DFT results

With r2SCAN on r2SCAN+rVV10 geometries, we obtain for an N atom (in C6H16HfN2; bonded to 2 C and Hf) of reacted Hf(NEtMe)4 (split into C6H16HfN2 (on O and Si) and 2 × C3H8N (on Si)) on dried non-crystalline SiO2 with strained, surface-exposed Si and free OH at an areal density of 1.4 nm⁻² (coverage 0.69 × 10¹⁴ cm⁻²) (remark: one small patch, and a learned potential made the glass; the surface is metastable, as it has a lower form; other products may be lower) a ground-state q_Bader(N) of -1.33 e, a q_Bader(N) with the core hole (hole charge included) of -1.21 e and a gain in QTAIM electron population of the adsorbate due to the core hole (exaggerates the charge transfer) of 0.21.

Calculations on Au on Si's site in beta-Si3N4 (P63/m) (charge -1) with r²SCAN (remark: the ground state's spin is unsure) yield a q_Bader(N) for one atom 3.0 Å from the defect center of -2.27 e, an average Bader charge of 2 Si atoms 3.1 Å from the defect center of 3.08 e, an average Bader charge of 2 Si atoms 3.2 Å from the defect center of 3.09 e, a q_Bader(Si) for one atom 3.3 Å from the defect center of 3.08 e, a q_Bader(N) for one atom 3.4 Å from the defect center of -2.32 e and a q_Bader(Si) for one atom 3.4 Å from the defect center of 3.08 e.

With r²SCAN, we obtain for substitutional Zn on the B site in cubic BN (charge -1, atom: N with 3 B at 1.50 Å and 1 Zn at 1.82 Å, 1.8 Å from the defect) a N Bader charge q (ground state) of -2.16 e and a defect-induced change in the Bader charge on nitrogen of 0.07 e.

With r2SCAN on r2SCAN+rVV10 geometries, we obtain for an N atom (bonded to N) of intact adsorbed N2 on O-precovered Ru(0001) (0.25 ML, hcp sites, 2×2) (coverage 0.99 × 10¹⁴ cm⁻²) a ground-state q_Bader(N) of 0.31 e, a q_Bader(N) with the core hole (hole charge included) of -0.61 e and a gain in QTAIM electron population of the adsorbate due to the core hole (exaggerates the charge transfer) of 0.99.

With r²SCAN, we obtain for B on Al's site in wurtzite AlN (P63mc) (charge 0, atom: N with 4 Al at 1.87 to 1.88 Å, 3.1 Å from the defect) a N Bader charge q (ground state) of -2.39 e and a defect-induced change in the Bader charge on nitrogen of 0.01 e.

With r2SCAN on r2SCAN+rVV10 geometries, we obtain for an N atom (bonded to 2 C and Hf, and to Hf of the surface; one of 2 alike) of intact adsorbed Hf(NMe2)4 on bare m-HfO2(-111) surface (coverage 0.76 × 10¹⁴ cm⁻²) a ground-state q_Bader(N) of -1.31 e, a q_Bader(N) with the core hole (hole charge included) of -1.22 e, a gain in QTAIM electron population of the adsorbate due to the core hole (exaggerates the charge transfer) of 0.21 and a range of initial-state N 1s core-level shifts among like atoms (max − min) of 0.34 eV.

Calculations on B_Ga in gallium nitride (charge 0, atom: N with 4 Ga at 1.93 to 1.94 Å, 3.3 Å from the defect) with r²SCAN yield a N Bader charge q (ground state) of -1.61 e and a defect-induced change in the Bader charge on nitrogen of 0.00 e.

Calculations on an N atom (bonded to N and 2 C) of gaseous 1,1-dimethylhydrazine (Me2NNH2) (isolated, in vacuum) with r2SCAN on r2SCAN+rVV10 geometries yield a ground-state q_Bader(N) of -0.75 e and a q_Bader(N) with the core hole (hole charge included) of -0.82 e.